{"compound": "V2Cr3", "space_group": "I4/mmm", "method": "HSE06", "density of states within about 0.2 eV of the Fermi energy [states/eV per atom]": 0.524, "c11 [GPa]": 492.7, "c12 [GPa]": 138.3, "c13 [GPa]": 152.5, "c33 [GPa]": 455.9, "c44 [GPa]": -115.5}
{"compound": "YPdSn", "space_group": "P-62m", "system": "cell parameters taken from LaPdSn", "method": "MS1", "density of states within about 0.2 eV of the Fermi energy [states/eV per atom]": 0.411}
{"compound": "Ba2CuZnGa2", "space_group": "P-6m2", "method": "TM", "density of states within about 0.2 eV of the Fermi energy [states/eV per atom]": 1.002}
{"compound": "IrPt4", "space_group": "I4/m", "method": "mBEEF", "density of states within about 0.2 eV of the Fermi energy [states/eV per atom]": 1.391}
{"compound": "Mg2AuCu", "space_group": "P4/mmm", "method": "PBEsol", "density of states within about 0.2 eV of the Fermi energy [states/eV per atom]": 0.290, "average electron speed at the Fermi level [10⁵ m/s]": 11.18, "Hill shear modulus [GPa]": 34.22, "E_Hill [GPa]": 90.58, "c11 [GPa]": 147.3, "c12 [GPa]": 28.08}
{"compound": "Mg2B", "space_group": "P-3m1", "method": "r2SCAN", "density of states within about 0.2 eV of the Fermi energy [states/eV per atom]": 0.264, "Hill shear modulus [GPa]": 44.37, "E_Hill [GPa]": 109.3, "c11 [GPa]": 188.9, "c12 [GPa]": 35.13, "c13 [GPa]": 20.12}
{"compound": "Hf2AlSi2", "space_group": "Immm", "method": "vdW-DF3-opt2", "density of states within about 0.2 eV of the Fermi energy [states/eV per atom]": 0.406}
{"compound": "Cd2Fe3Si", "space_group": "R-3m", "system": "+2.4% equibiaxial strain in (0001), other strain components zero", "method": "PBEsol", "density of states within about 0.2 eV of the Fermi energy [states/eV per atom]": 0.781, "spin polarization near the Fermi level [%]": -55.33, "highest spin magnetic moment among all atomic sites [Bohr magnetons]": 2.115, "average in-plane stress (tensile positive) [GPa]": 6.819}